Calculated properties

## Ge (#227), ordered alloy with Sb substituting for 1 of 16 Ge atoms, Ge$_{15}$Sb (R3m), uncharged cell, stretched in the [111] direction with all other strains free to relax
r2SCAN results
remark: not checked against measurements; earlier instabilities weren't tested
tensile σ$_{ideal}$ (first true-stress peak): 11.9 GPa
nominal tensile strain at the stress maximum: 17.5 %
change in ideal tensile strength relative to the pure host: -18.5 %

## InP (#216), ordered alloy with Si substituting for 1 of 8 P atoms, In$_8$P$_7$Si (F$\bar{4}$3m), uncharged cell, stretched in the [111] direction with all other strains free to relax
PBEsol results
remark: not checked against measurements; earlier instabilities weren't tested
tensile σ$_{ideal}$ (first true-stress peak): 12.2 GPa
nominal tensile strain at the stress maximum: 17.5 %
change in ideal tensile strength relative to the pure host: -2.8 %

## Ru (#194), ordered alloy with Cu substituting for 1 of 16 Ru atoms, Ru$_{15}$Cu (P$\bar{6}$m2), uncharged cell, stretched in the [0001] direction with all other strains free to relax
r2SCAN results
remark: not checked against measurements; run without spin, though a magnetic state lies lower at the highest stress; earlier instabilities weren't tested; the pure host has one before its peak
tensile σ$_{ideal}$ (first true-stress peak): 33.0 GPa
nominal tensile strain at the stress maximum: 12.5 %
change in ideal tensile strength relative to the pure host: -27.3 %

## ZnO (#186), wurtzite, uniaxial tension along [2$\bar{1}$$\bar{1}$3], all other stress components relaxed
PBEsol results
remark: the same calculation in r2SCAN missed its lab check
tensile σ$_{ideal}$ (first true-stress peak): 20.0 GPa

## Ni$_3$Sn$_4$ (#12), Ni$_3$Sn$_4$-type, b < c < a setting, monoclinic angle β = 105°, [001] uniaxial tension under relaxed lateral and shear stresses
RPBE results
remark: the same calculation in r2SCAN missed its lab check
tensile σ$_{ideal}$ (first true-stress peak): 5.36 GPa

## GaSb (F-43m), under a constant hydrostatic pressure of 4 GPa, in tension along [111], other stresses relaxed, stress and strain counted from the hydrostatic state
HSE06 on r²SCAN geometries results
remark: not checked against measurements; a rough estimate, from a coarse k-mesh
estimated ideal tensile strength σ$_{ideal}$ at the r2SCAN peak-stress strain: 14.9 GPa

## Cu (#225), ordered alloy with In substituting for 1 of 16 Cu atoms, neutral Cu$_{15}$In cell of space group Im-3m, uniaxial tension along [110], other stress components relaxed
r2SCAN results
remark: not checked against measurements; earlier instabilities weren't tested
tensile σ$_{ideal}$ (first true-stress peak): 4.11 GPa
nominal tensile strain at the stress maximum: 6.2 %
change in ideal tensile strength relative to the pure host: -24.3 %

## NaCl (#225), under [111] uniaxial tensile stress
r2SCAN results
remark: this method missed its lab check; in r2SCAN an instability sets in before the peak
tensile σ$_{ideal}$ (first true-stress peak): 12.7 GPa
σ$_{ideal}$/E: 0.338